Calculations on a Ga atom (bonded to 5 O; 3.69 Å from the defect) at an O vacancy (charge +2; the missing O was bonded to 2 In and 1 Ga; nearest metals In at 2.1 Å, In at 2.5 Å, Ga at 2.6 Å, Ga at 3.2 Å and Zn at 3.6 Å) in amorphous InGaZnO4 of low density (5.53 g/cm³) with r²SCAN (remark: such values missed their lab check; a learned potential made the glass; includes a lasting rearrangement of the glass) yield a quadrupole coupling C_Q of ⁷¹Ga of 11.1 MHz and a field-gradient asymmetry η of 0.16.